cubic lead(II) titanate | DFT (PBE) | arithmetic mean of the Voigt and Reuss shear moduli 91.02 GPa | E_VRH 232.2 GPa | elastic constant C12 117.4 GPa | elastic constant C44 97.15 GPa | vt (polycrystal) 3.362 km s⁻¹ [experiment: C44 = 62 GPa (cubic paraelectric, 783 K); PbTiO3 (P4mm): Young's modulus = 81 GPa (298 K)]
Cd2SeTe (P3m1), +3% biaxial strain in the (0001) plane, other dimensions held | DFT (PBEsol) (remark: without LO-TO splitting) | highest optical phonon frequency at Γ 163 cm⁻¹